Simulation summary

clean Si(001)-2×1 covered by a two-atomic-layer Ge overlayer, neutral Al atom on Si's site, 2.36 nm² cell by HSE06-D3(BJ)//r2SCAN+rVV10 (remark: r2SCAN+rVV10 missed its lab check; its electronic state is in doubt) => ΔE_seg (L9 → L3, trough site between dimer rows), <0 favourable -0.62 eV, segregation energy from the ninth to the fourth atomic layer (between the dimer rows), negative if favourable -0.36 eV, E_seg, 9th → 4th layer, under a dimer row (negative if favorable) -0.22 eV, segregation energy from the ninth to the sixth atomic layer, negative if favourable -0.09 eV